Within transition-state theory on rev-vdW-DF2//r²SCAN+rVV10 (no better than guessing on published processes), the initial uptake of tetrakis(dimethylamido)hafnium after the inhibitor butanethiol (100 Pa; a full layer wherever it stays) on pair of bare Cu(110) and, as its reference, amorphous HfO2 with 6.7 OH/nm² (precursor pressure of 10 Pa) (remark: this method missed its lab check on sticking probabilities; first steps on ideal surfaces, not a film's selectivity; one patch of a glass that a learned potential made; the limits are for a further step that takes 1 s or no time; this approach missed its lab check on selectivity; uptake on Cu(110) is rough; uptake on HfO2 may be too low) is found to have a minimum log10 ratio of the uptake rate on Cu(110) to that on HfO2 at 150 °C of -47.8, a minimum log10 ratio of the uptake rate on Cu(110) to that on HfO2 at 250 °C of -40.2, an upper limit of log10 of the uptake rate on Cu(110) over that on HfO2 at 150 °C of -25.2 and an upper limit of log10 of the uptake rate on Cu(110) over that on HfO2 at 250 °C of -20.0.